rhombohedral GeSe (R3m), +2% biaxial strain in the (0001) plane, other dimensions held by PET-MAD-S 1.6 (machine-learned potential) (remark: doubtful: it relaxed to a cell whose proportions differ from the given one's by over 8%) -> energy relative to the unstrained cell 6.180 meV/atom, mean in-plane stress, positive in tension 1.991 GPa
monoclinic Cu3Cr2MnO6 (copper chromium manganese oxide) (C2/m) by PBE+U -> formation energy -1.68 eV per atom
trigonal SSeSn (P3m1), P3m1 order with 40% unlike pairs by r2SCAN+D3(BJ) -> lattice constant a 3.743 Å, lattice constant c 30.42 Å, density 5.168 g/cm³, mean distance to the nearest neighbour 2.632 Å
monoclinic InCu7O4 (indium copper oxide) (C2/m) by PBE+D4 (remark: doubtful: it includes the strain energy of another functional's geometry) -> formation energy -0.38 eV per atom